Simulation summary

Within one-shot HSE06 on r2SCAN+rVV10 orbitals and geometries, a substrate-free Hf0.5Zr0.5O2 film 8 cation layers thick, cut parallel to the (011) plane of the monoclinic P21/c crystal (Hf and Zr in alternate planes, 2×1 cell, bare) (remark: not checked against measurements; the k-mesh can miss a band edge) is found to have a two-surface average ionization energy (IE) of 7.05 eV, an EA (average of both surfaces) of 1.65 eV and a computed E_g (counting any surface states) of 5.4 eV.

a free-standing (101) film of 8 cation layers cut from polar orthorhombic (Pca21) HfO2 (polar axis c, at +1.5% biaxial strain, with 1 × (OH⁻ added on the positive face and H⁺ added on the negative face) per 37 Å² cell) was studied in one-shot HSE06 on r2SCAN+rVV10 orbitals and geometries (remark: not checked against measurements; sensitive to the arrangement of H; the k-mesh can miss a band edge), where its ionisation energy of the positively polarised face equals 7.69 eV, its E_vac − E_VBM at the negative polar surface equals 6.05 eV, its electron affinity (positive polarization face) equals 3.04 eV, its E_vac − E_CBM at the negative polar face equals 1.40 eV and its computed E_g (counting any surface states) equals 4.7 eV.

a free-standing (001) slab of polar orthorhombic (Pca21) ZrO2 with 12 cation layers (polar axis c, with 1 × (F⁻ added on the positive face and O replaced by F on the negative face) per 27 Å² cell) was studied in r2SCAN+rVV10 (remark: the same calculation in HSE06 missed its lab check; the k-mesh can miss a band edge), where its ionization energy (IE) from the bulk VBM at the face with positive polarization charge equals 6.73 eV and its ionisation potential from the bulk valence band maximum at the negatively polarised face equals 7.37 eV.